Calculated properties

ZnSnBr6, sheet
functional: HSE06
ionization potential (IP): 7.94 eV

Mo3 S4 Se2, 2D form
functional: HSE06@PBE
remark: doubtful
ionization potential (IP): 6.12 eV

GeSe, sheet, +6% biaxial strain in its plane
functional: r2SCAN
ionization potential (IP): 5.47 eV

ordered Hf₀.₆Zr₀.₄S₂, 2D form
functional: RPBE
ionization potential (IP): 6.40 eV

O2 Pb1 Sn1, 2D form
functional: HSE06
remark: doubtful
ionization potential (IP): 5.54 eV

Mo1 S1 Se1, 2D form
functional: PBEsol
remark: doubtful
ionization potential (IP): 5.44 eV

Ga1 Te1, 2D form
functional: PBE+D3(BJ)
ionization potential (IP): 5.32 eV

Sn2SbPCl2, sheet
functional: r2SCAN
remark: doubtful
ionization potential (IP): 5.39 eV